Computed values

With DFT (PBEsol), we obtain for HfGe5N8 (space group I-4) a lowest optical phonon at the zone centre (negative if imaginary) of 31.68 cm⁻¹, a mean electronic relative permittivity of 6.197 and a long-wavelength refractive index (mean over directions) of 2.490.
With DFT (PBE), we obtain for FeSi-type osmium monosilicide a lowest optical phonon at the zone centre (negative if imaginary) of 121.3 cm⁻¹.
Calculations on hexagonal WSi2 (space group P6222) (+0.8% biaxial strain in the (0001) plane) with SevenNet-l3i5 (machine-learned potential) yield a lowest optical phonon at the zone centre (negative if imaginary) of 87.05 cm⁻¹.
With SevenNet-l3i5 (machine-learned potential), we obtain for Ag₃Au₅ (space group I4/mmm, #139) a lowest optical phonon at the zone centre (negative if imaginary) of 54.52 cm⁻¹.
With PET-MAD-S 1.6 (machine-learned potential), we obtain for Pb₂Hg₃S₅ (space group I4̄m2, #119) a lowest optical phonon at the zone centre (negative if imaginary) of -48.32 cm⁻¹.
With DFT-LDA, we obtain for CaZrO₃ (calcium zirconium trioxide) (space group P3m1, #156) (+2% equibiaxial strain in (0001), other strain components zero) a lowest optical phonon at the zone centre (negative if imaginary) of 164.7 cm⁻¹, a mean electronic relative permittivity of 4.670, a long-wavelength refractive index (mean over directions) of 2.161 and a birefringence (extraordinary less ordinary index) of -0.074. In experiments on unstrained CaZrO3 (orthorhombic perovskite, Pnma), the refractive index is 2.06 (at 589 nm, greatest principal value).
With PBEsol+D3, we obtain for ordered HgS₀.₅Se₀.₅ (space group P4̄m2, #115) a lowest optical phonon at the zone centre (negative if imaginary) of 19.59 cm⁻¹.
With PET-OMAD-S (machine-learned potential), we obtain for YInGa₂N₄ (space group Cm, #8) a lowest optical phonon at the zone centre (negative if imaginary) of -243.3 cm⁻¹.
Calculations on HfNbN2 (space group P3m1) with MACE-MPA-0 (machine-learned potential) (remark: doubtful: it relaxed to a cell whose proportions differ from the given one's by over 8%) yield a lowest optical phonon at the zone centre (negative if imaginary) of 71.54 cm⁻¹.
With DFT (PBEsol), we obtain for ordered Si₀.₅Ge₀.₅ (space group Fmmm, #69) a lowest optical phonon at the zone centre (negative if imaginary) of 100.2 cm⁻¹.
With DFT (PBEsol), we obtain for Mg2CdZnO4 (space group P4/mmm) (at 12 GPa) a lowest optical phonon at the zone centre (negative if imaginary) of 111.6 cm⁻¹.
Calculations on β-elemental tin (space group I4₁/amd, #141) (+1% isotropic strain within the (001) plane) with DFT (PBEsol) yield a lowest optical phonon at the zone centre (negative if imaginary) of 39.36 cm⁻¹.
Calculations on HgInO₂ (space group P6₃/mmc, #194) with MACE-MPA-0 (machine-learned potential) yield a lowest optical phonon at the zone centre (negative if imaginary) of -83.10 cm⁻¹.
Calculations on Cs₂PdCl₆ (cesium hexachloropalladate) (space group Fm3̄m, #225) with DFT (r2SCAN) yield a lowest optical phonon at the zone centre (negative if imaginary) of 52.96 cm⁻¹.
With DFT-LDA, we obtain for Ba₂ZrSnO₆ (space group Fm3̄m, #225) a lowest optical phonon at the zone centre (negative if imaginary) of 58.86 cm⁻¹.
Calculations on IrRhCo2 (space group P3m1) with SevenNet-l3i5 (machine-learned potential) yield a lowest optical phonon at the zone centre (negative if imaginary) of 83.70 cm⁻¹.
Calculations on CaF2-type nickel disilicide (-1% isotropic strain within the (111) plane) with DFT (PBE) yield a lowest optical phonon at the zone centre (negative if imaginary) of 294.2 cm⁻¹.
Calculations on c-boron nitride (-3% strain applied along the [111] axis) with CHGNet 0.3.0 (machine-learned potential) yield a lowest optical phonon at the zone centre (negative if imaginary) of 719.4 cm⁻¹.
Calculations on PbZnS2 (space group P3m1) with PET-MAD-S 1.6 (machine-learned potential) (remark: doubtful: it relaxed to a cell whose proportions differ from the given one's by over 8%) yield a lowest optical phonon at the zone centre (negative if imaginary) of -27.31 cm⁻¹.
Calculations on ordered CdSe₀.₅S₀.₅ (space group P4̄m2, #115) (-0.75% isotropic strain within the (001) plane) with SevenNet-0 (machine-learned potential) yield a lowest optical phonon at the zone centre (negative if imaginary) of 45.39 cm⁻¹.
Calculations on Zr5SiN8 (space group I-4) with PET-OMat-S (machine-learned potential) yield a lowest optical phonon at the zone centre (negative if imaginary) of 78.11 cm⁻¹.
With SevenNet-0 (machine-learned potential), we obtain for CuAsTe₂ (space group R3̄m, #166) a lowest optical phonon at the zone centre (negative if imaginary) of -62.64 cm⁻¹.
Calculations on LaAgTi₂O₆ (space group P4/mmm, #123) with MACE-MPA-0+D3(BJ) (machine-learned potential) yield a lowest optical phonon at the zone centre (negative if imaginary) of 55.37 cm⁻¹.
Calculations on WRh (space group P6̄m2, #187) with DFT-LDA yield a lowest optical phonon at the zone centre (negative if imaginary) of 145.7 cm⁻¹.
Calculations on ordered AlP₀.₆As₀.₄ (space group I4̄m2, #119) with GFN1-xTB (tight binding) yield a lowest optical phonon at the zone centre (negative if imaginary) of 56.72 cm⁻¹.
With PET-OMat-S (machine-learned potential), we obtain for WMo₂ (space group P3̄m1, #164) (+3.6% equibiaxial strain in (0001), other strain components zero) a lowest optical phonon at the zone centre (negative if imaginary) of 154.8 cm⁻¹.
Calculations on Bi2Cd (space group I4/mmm) with r²SCAN+rVV10 yield a lowest optical phonon at the zone centre (negative if imaginary) of -34.72 cm⁻¹.
Calculations on BaHfN₂ (space group R3m, #160) with DFT (PBEsol) yield a lowest optical phonon at the zone centre (negative if imaginary) of 69.79 cm⁻¹ and a mean electronic relative permittivity of 7.154.
Calculations on Si₃Ge₂Sn (space group P3m1, #156) with DFT-LDA yield a lowest optical phonon at the zone centre (negative if imaginary) of 56.86 cm⁻¹.
With PET-OMat-S (machine-learned potential), we obtain for Ta4CrC5 (space group R-3m) a lowest optical phonon at the zone centre (negative if imaginary) of 75.08 cm⁻¹.
Calculations on AuCu I (+0.5% isotropic strain within the (001) plane) with EAM (force field) yield a lowest optical phonon at the zone centre (negative if imaginary) of 148.8 cm⁻¹.
With SevenNet-l3i5 (machine-learned potential), we obtain for CaOsO3 (space group I4/mcm) a lowest optical phonon at the zone centre (negative if imaginary) of -139.6 cm⁻¹.